DFT results

Q: What does r2SCAN+rVV10 give for P42/nmc tetragonal ZrO2, Sc on 12.5% of cation sites, compensating O vacancies on 3.12% of O sites (film constrained in plane to the (001) net of the polar phase, biaxially strained by 0%, own lowest-energy orientation, alloy modeled by one Zr28Sc4O62 SQS)?
A: The Q_Bader(Sc), mean is 2.12 e, the Q_Bader(Zr), mean is 2.69 e and the Q_Bader(O), mean is -1.35 e.